Computed values

HSE06 hybrid DFT predicts that CoRh3Bi4S4 [R3] has a theoretical density of 9.784 g/cm³, an average nearest-neighbor distance ⟨dNN⟩ of 2.461 Å, a unit-cell edge length a of 8.606 Å, a lattice constant c of 10.57 Å and a mean Bi-site bond distance (CN = 4) of 2.639 Å.